First-principles data

According to HSE06, trigonal SrMgAl2Si2 (P-3m1) (remark: doubtful: it includes the strain energy of another functional's geometry) has a ΔH_f of -0.22 eV/atom.
According to HSE06+D3, a sheet of GeSbTe3 (R-3) (1 layer) has an average nearest-neighbor distance ⟨d_NN⟩ of 2.648 Å, a geometric thickness (center to center of the outermost atoms) of 3.941 Å and an a-axis lattice constant of 7.222 Å.
At the optPBE-vdW level, the orthorhombic K3NbSe2Te2 (110) surface (Fmm2) (16.2 Å film) (remark: doubtful: it includes the strain energy of another functional's geometry) shows an E_surf of 0.28 J/m2.
According to SCAN+rVV10, the tetragonal SrPtAl2Si (100) surface (I4mm) (6.3 Å film) (remark: doubtful) has an electronic density of states near the Fermi level (within about 0.2 eV) of 0.483 states/eV per atom.
At the HSE06 level, the hexagonal Ti4AlSnC2 (11-20) surface (P-6m2) (7.7 Å film) shows an electronic density of states near the Fermi level (within about 0.2 eV) of 0.434 states/eV per atom.
At the r2SCAN level, the orthorhombic BiGaO3 (010) surface (Pmc2_1) (11.8 Å film) shows an ionization potential (IP) of 5.55 eV.
According to BEEF-vdW, neutral Te on the Os site (TeOs) in monoclinic RuOsTe4 (P2/m) (24-atom cell) (remark: doubtful: the moment doesn't fit the electron count, so bands are partly filled on this k-mesh) has a M_tot per cell of 0.700 μB and a largest local magnetic moment (spin contribution) of 0.088 μB.
According to HSE06, a freestanding sheet of monoclinic PbSnSSe (Pm) (2 layers) (remark: doubtful) has an electron affinity of 4.91 eV.
At the LDA level, a neutral missing Se atom (VSe) in orthorhombic Cs2SeS2 (Cmc2_1) (40-atom cell, from the pure elements) (remark: doubtful: it includes the strain energy of another functional's geometry) shows an energy of formation of 0.94 eV.
At the r2SCAN level, the triclinic Ag2PdCoF6 (110) surface (P-1) (6.4 Å film) shows a calculated VBM–CBM gap of 0.53 eV.
At the LDA level, orthorhombic Ca2CdSb2 (Cmc2_1) (remark: doubtful: it includes the strain energy of another functional's geometry) shows a ΔH_f of -0.84 eV/atom.
At the PBEsol level, the hexagonal Ti4RuAlN2 (11-20) surface (P-6m2) (5.9 Å film) shows an electronic density of states near the Fermi level (within about 0.2 eV) of 0.653 states/eV per atom.